{"formula": "surface reaction SiH2Cl2* → SiHCl2* + H* on silicon-terminated Mo3Si(110) precovered with 3.7 PF3/nm²", "case": "slab cell with a surface area of 1.35 nm²", "xc": "harmonic transition-state theory on rev-vdW-DF2", "remark": "this method missed its lab check on clean surfaces' barriers; the layer rearranges into a higher form than its reference, and a lower one may exist; an adsorbed state may be short-lived", "log10 of the forward rate coefficient in s⁻¹ at 200 °C": 12.3, "log10 of the forward rate coefficient in s⁻¹ at 300 °C": 12.5, "log10 of the forward rate coefficient in s⁻¹ at 400 °C": 12.7}
{"formula": "hydroxylated rutile SnO2(110), with 4.7 terminal OH and 4.7 bridging OH per nm²", "case": "O atom (in CH3O3S; bonded to S; accepting an H bond from O; one of 2 alike) of the adsorbed product of the step OH* + MeSO3H → O3SMe* + H2O, coverage 0.78 per nm²", "xc": "r2SCAN+rVV10", "remark": "the product may have lower forms", "r(O-S) [Å]": 1.44, "H-bond distance as acceptor, measured to the H on the donor O [Å]": 1.82, "height h above the top non-H atom of the adsorbate-free slab [Å]": 1.9}
{"formula": "zb ZnO with 2.08% anion substitution by S", "case": "Zn48O47S supercell, zero stress", "xc": "HSE06 on r2SCAN+rVV10 geometries", "remark": "not checked against measurements", "total energy relative to the wurtzite structure [meV per formula unit]": 21.4}
{"formula": "Ni3Si", "sg": "Pm-3m", "case": "W diffusing by the vacancy mechanism, substitutional on the Ni site, paired with V_Ni", "xc": "r2SCAN meta-GGA", "remark": "not checked against measurements", "vacancy–solute binding energy, positive for attraction [eV]": 0.25}
{"formula": "gaseous ScH(OMe)2", "case": "name: hydridodimethoxoscandium", "xc": "binary-encounter-Bethe (BEB) theory on G0W0 levels//ωB97X-D3(BJ)", "remark": "not checked against measurements", "total EI cross section (10 eV) [Å²]": 0.112, "total EI cross section (12 eV) [Å²]": 0.933, "total EI cross section (15 eV) [Å²]": 2.44, "total EI cross section (20 eV) [Å²]": 5.50, "total EI cross section (30 eV) [Å²]": 9.71, "total EI cross section (50 eV) [Å²]": 13.3}
{"formula": "K atom inserted into amorphous Sc2O3", "case": "Fermi level at the middle of the band gap", "xc": "r2SCAN+rVV10 on r2SCAN geometries", "remark": "not checked against measurements; a learned potential made the glass", "lowest-energy charge state [e]": 1}
{"formula": "hydrogen interstitial (H_i) in a-In-Sn-Zn-O with In:Sn:Zn = 4:1:1", "case": "150-atom supercell, sample 3", "xc": "r2SCAN meta-GGA", "remark": "a learned potential made the glass; not checked against measurements", "⟨E⟩ over all O sites minus E of the most stable configuration found, charge state +1 [eV]": 0.84, "root-mean-square deviation of the site energy from its mean over all O sites, q = +1 [eV]": 0.42}
{"formula": "a single Bi adatom on monolayer 1T-ZrS2", "xc": "transition-state theory on rev-vdW-DF2", "remark": "the same calculation in r2SCAN+rVV10 missed its lab check on barriers; assumes that the spin changes freely along the path; the prefactor is assumed, and may be tenfold off", "adatom hop rate per path along the easy diffusion direction at 25 °C [s⁻¹]": 4.8e+08, "adatom hop rate per path along the easy diffusion direction at 100 °C [s⁻¹]": 4.1e+09, "adatom hop rate per path along the easy diffusion direction at 250 °C [s⁻¹]": 5e+10, "adatom hop rate per path along the easy diffusion direction at 400 °C [s⁻¹]": 2.1e+11}
{"formula": "IrO2", "sg": "P42/mnm", "case": "Si_i diffusion", "xc": "optB86b-vdW on r2SCAN geometries", "remark": "not checked against measurements", "diffusion barrier along [001] [eV]": 0.96, "3D migration barrier [eV]": 1.23, "solution energy at the highest saddle point, relative to bulk Si [eV]": 1.88}
{"formula": "regular O atom (as a self-trapping site) near the interface of amorphous Al2O3 on amorphous InGa3Zn2O8", "case": "at a depth of 3.8 Å in amorphous Al2O3 from interface 2, 2-fold coordinated by Al", "xc": "HISS", "remark": "one site in one model; the same calculation in HSE06 missed its lab check", "E(+1/0) − EV, with EV of amorphous InGa3Zn2O8 [eV]": 1.51}
{"formula": "hydroxylated monoclinic HfO2(-111) surface bearing 2.3 terminal OH and 2.3 bridging OH per nm²", "case": "reaction O-H* + SnBr4 → O-SnBr3* + HBr (first ligand exchange), A_cell = 1.31 nm²", "xc": "transition-state theory on r2SCAN+rVV10", "remark": "this method missed its lab check on barriers; a lower path may exist; the products lie above the transition state", "lg k, k in s⁻¹, for barrier crossing from an intermediate at 100 °C": -1.2, "lg k, k in s⁻¹, for barrier crossing from an intermediate at 200 °C": 1.8, "lg k, k in s⁻¹, for barrier crossing from an intermediate at 300 °C": 3.7, "lg k, k in s⁻¹, for barrier crossing from an intermediate at 400 °C": 5.1}
{"formula": "clean Si(001)-2×1", "case": "reaction GeH3SiH3(g) → GeH2SiH3* + H* (dissociative adsorption) at facing atoms of two dimer rows (bare Si and bare Si), 2.36 nm² cell", "xc": "r2SCAN+rVV10", "remark": "a state with two lone dangling bonds may have a lower, spin-polarized form", "surface-normal dipole change per cell (outward positive), from the surface before the step to the adsorbed products [e Å]": 0.43}
{"formula": "reaction Al(C2H5)(acac)* → Al(acac)* + C2H5* on Al-terminated Ni2Al3(10-11)", "case": "acac: acetylacetonate", "xc": "rev-vdW-DF2", "remark": "the saddle has no imaginary mode on a rigid slab", "length of the breaking Al-C bond in the transition state [Å]": 2.46, "net adsorbate charge at the transition state from Bader analysis [e]": -1.95, "zero-point energy contribution to the forward activation barrier [eV]": -0.03}
{"formula": "HBr adsorbate on a clean RuO2(110) substrate", "case": "coverage 0.85 per nm², reacted: split into Br (on Ru) and H (on O), 1 Br-H bond opened", "xc": "r2SCAN+rVV10", "remark": "this method missed its lab check; the slab's magnetism is unchecked; the slab's magnetism is probably much exaggerated", "ΔE_ads, reactive, from the gas phase (exothermic < 0) [eV]": -2.36}
{"formula": "gas-phase abstraction Ru(Me-amd)2(CO)2 + CH3 → Ru(CH3NC(CH3)NCH2)(Me-amd)(CO)2 + CH4", "case": "Me-amd: N,N'-dimethylacetamidinate", "xc": "transition-state theory with Eckart tunneling on PW6B95-D3(BJ)//ωB97X-D3(BJ)", "remark": "not checked against measurements", "log10(k∞/cm³ molecule⁻¹ s⁻¹) at 100 °C": -15.6, "log10(k∞/cm³ molecule⁻¹ s⁻¹) at 200 °C": -15.2, "log10(k∞/cm³ molecule⁻¹ s⁻¹) at 300 °C": -14.8, "log10(k∞/cm³ molecule⁻¹ s⁻¹) at 400 °C": -14.5}
{"formula": "SiMe3(NMe2) adsorbed on GaN(10-10), with one NH2 on each top Ga and one H on each top N", "case": "non-dissociative adsorption, θ = 1.01 nm⁻²", "xc": "rev-vdW-DF2//r2SCAN+rVV10", "remark": "not checked against measurements", "ΔE_ads (negative means binding) [eV]": -0.51}
{"formula": "the reaction cyclo[CH(SiI)CHCHCHCH]* → cyclo[CH(Si)CHCHCHCH]* + I* on Sc/Si-terminated ScSi(010) (axes c < a < b)", "xc": "r2SCAN+rVV10//rev-vdW-DF2", "remark": "the same calculation in rev-vdW-DF2 missed its lab check", "ETS − EIS, with the adsorbed reactant as initial state [eV]": 0.06}
{"formula": "the reaction HCOOH* → COOH* + H* on Ru(10-15) precovered with 1.8 PhEt per nm²", "case": "1.69 nm² cell, PhEt: ethylbenzene", "xc": "rev-vdW-DF2", "remark": "this method missed its lab check on clean surfaces' barriers; an adsorbed state may be short-lived; the saddle is mainly another motion than the bond's breaking", "ETS − EIS, with the adsorbed reactant as initial state [eV]": 0.13}
{"formula": "Be-substituted wurtzite ZnO (25% cation-site substitution)", "case": "(0001)-oriented film at -3% biaxial strain, single Zn36Be12O48 special quasirandom structure, lowest unconstrained polarization-switching path found for 48 formula units", "xc": "HSE06 on r2SCAN+rVV10 geometries", "remark": "not checked against measurements", "activation barrier for ferroelectric switching [meV per formula unit]": 28.4}
{"formula": "AlAs", "sg": "F-43m", "case": "knocked-on aluminum atom, 10.9 eV transferred to an atom coordinated to 4 As, single event, 144 atoms per cell, 0 K, initial momentum along [-1 1 0.2], 43° off the direction to a bonded atom, Al lying 4.0 Å downrange at a lateral offset of 0.6 Å", "xc": "HSE06 on r2SCAN geometries", "remark": "not checked against measurements", "total formation energy of the relaxed residual defects [eV]": 5.48}
{"formula": "distorted, bare (100) slab of cubic TaN", "case": "surface Ta atom (bonded to 5 N, and to N of the adsorbate; 0.6 Å below the adsorbate-free surface's top heavy atom) beside intact adsorbed NMe3, coverage = 0.65/nm2", "xc": "RPBE ΔSCF on r2SCAN+rVV10 geometries", "remark": "its lab check passed, but had no case like this; the thin slab distorts; the surface is metastable, as it has a lower form; the slab is probably too thin, so it may be 0.4 eV off; its calibration, in a metal, may not carry over", "Ta 4f7/2 core-level binding energy (CLBE, Fermi-level reference, aligned to one measured peak) [eV]": 23.79}
{"formula": "single hydrogen atom at an oxygen vacancy site in amorphous In-Al-Zn oxide, cation ratio In:Al:Zn = 3:1:2", "case": "charge -1, H coordinated by 2 In (1.80 Å, 2.38 Å), nearest-neighbour O of H at 2.60 Å", "xc": "r2SCAN meta-GGA", "remark": "a learned potential made the glass; this method's wavenumbers just missed their lab check", "largest harmonic wavenumber of the hydrogen vibrations [cm-1]": 1496, "H Bader charge [e]": -0.47}
{"formula": "individual In adatom on a bare (-111)-oriented monoclinic ZrO2 substrate", "xc": "transition-state theory on r2SCAN+rVV10", "remark": "this method missed its lab check on barriers", "adatom hop rate per path along the easy diffusion direction at 25 °C [s⁻¹]": 1.1e+06, "adatom hop rate per path along the easy diffusion direction at 100 °C [s⁻¹]": 2e+07, "adatom hop rate per path along the easy diffusion direction at 250 °C [s⁻¹]": 5.7e+08, "adatom hop rate per path along the easy diffusion direction at 400 °C [s⁻¹]": 3.6e+09}
{"formula": "O3(ads) on bare β-phase Si3N4(10-10)", "case": "non-dissociative adsorption, θ = 0.76 nm⁻²", "xc": "r2SCAN+rVV10", "remark": "a bond of the surface opens", "shortest bond from adsorbate O to surface Si [Å]": 1.68, "largest change in O-O bond length on adsorption [Å]": 0.216}
{"formula": "Nb adatom on Ag(111)", "xc": "r2SCAN+rVV10", "remark": "this method missed its lab check on metal adatoms", "atomic adsorption energy with respect to the isolated atom (negative means binding) [eV]": -2.559}
{"formula": "polar o-ZrO2 with 6.25% of the cations replaced by Nd and 1.56% of the O sites left vacant as compensation", "case": "biaxially strained (+2%) (111) film, single Zr30Nd2O63 SQS, coherent polarization reversal, O-crossing path through Pbcm (cation planes traversed)", "xc": "r2SCAN+rVV10", "remark": "not checked against measurements", "activation barrier for ferroelectric switching [meV per formula unit]": 138.6, "energy of the switched state referenced to the as-built state, dopants staying on the same sites [meV per formula unit]": -0.7, "spontaneous polarisation along c, taken as half the switched charge [μC cm⁻²]": 70.1, "out-of-plane spontaneous polarization [μC cm⁻²]": 39.8}
{"formula": "wurtzite AlN", "case": "Zr–N defect pair (Zr_Al–N_i), charge -2, atom: Al with 5 N at 1.94 to 2.01 Å, 1.9 Å from the defect", "xc": "HSE06 ΔSCF on r2SCAN geometries", "remark": "such values missed their lab check, which had only other elements", "ΔBE(Al 2p) vs. defect-free bulk [eV]": -1.28}
{"formula": "amorphous In-Ga-Zn oxide (In:Ga:Zn = 1:4:1)", "case": "O atom (neighbours Ga at 1.93 Å (which has 3 O), Ga at 1.93 Å (4 O), Zn at 1.96 Å (4 O), In at 2.53 Å (6 O); 2.78 Å from the defect) at an O vacancy holding one H (charge +1; as H on metal; the missing O was bonded to 1 In, 2 Ga and 1 Zn; nearest metals Ga at 1.8 Å, In at 2.3 Å, Ga at 2.8 Å, Zn at 2.9 Å and Zn at 3.2 Å)", "xc": "r2SCAN ΔSCF", "remark": "not checked against measurements; a learned potential made the glass; without the cell's charged background, about 0.2 eV higher per unit of positive charge", "O 1s XPS binding energy shift vs. the mean over O atoms in the defect-free film [eV]": 0.78}
{"formula": "indium gallium oxide (amorphous, 1 In per 1 Ga)", "case": "O atom (bonded to 2 In and 1 Ga; 3.32 Å from the defect) at an O vacancy with one H 3.7 Å away (charge -1; as H on metal; the missing O was bonded to 1 In and 2 Ga; the metals nearest to the vacant site are In at 1.5 Å, In at 2.0 Å, In at 2.4 Å, In at 3.3 Å and Ga at 3.3 Å)", "xc": "HSE06 on r2SCAN geometries", "remark": "such values missed their lab check; a learned potential made the glass; it may ionize in a larger cell; metals trap two of the electrons, and in HSE06 such forms are almost never as stable as charge +1", "C_Q (e²qQ/h) of ¹⁷O [MHz]": 5.92}
{"formula": "reaction HI* → H* + I* on Al-terminated γ-TiAl(110) precovered with 7.3 I per nm²", "case": "slab cell with a surface area of 1.37 nm²", "xc": "harmonic transition-state theory on RPBE//rev-vdW-DF2", "remark": "the surface itself rearranges; the layer rearranges into a lower form than its reference; the layer has a lower arrangement that the search missed; counts from the reactant's rearranged layer; the search may have missed a lower arrangement of the layer; may include a further rebuilding of the surface; the reactant is unbound in this method, so this means little", "log10 of the forward rate coefficient in s⁻¹ at 200 °C": 4.3, "log10 of the forward rate coefficient in s⁻¹ at 300 °C": 5.8, "log10 of the forward rate coefficient in s⁻¹ at 400 °C": 6.8}
{"formula": "MoSi2", "sg": "I4/mmm", "case": "Pd diffusing by the vacancy mechanism, substitutional on the Si site, paired with V_Si", "xc": "RPBE on r2SCAN geometries", "remark": "not checked against measurements; may not be converged with the cell's size", "vacancy–solute binding energy, positive for attraction [eV]": 0.09}
{"formula": "gaseous CoF(iPr-amd)", "case": "name: (N,N'-diisopropylacetamidinato)fluorocobalt", "xc": "G0W0@ωB97X-D3(BJ)//ωB97X-D3(BJ)", "remark": "not checked against measurements", "ionisation energy of occupied level 13, counted from the highest, degenerate levels grouped [eV]": 12.5, "ionisation energy of occupied level 14, counted from the highest, degenerate levels grouped [eV]": 12.5, "ionisation energy of occupied level 15, counted from the highest, degenerate levels grouped [eV]": 12.5, "ionisation energy of occupied level 16, counted from the highest, degenerate levels grouped [eV]": 12.5, "ionisation energy of occupied level 17, counted from the highest, degenerate levels grouped [eV]": 12.7, "ionisation energy of occupied level 18, counted from the highest, degenerate levels grouped [eV]": 12.7}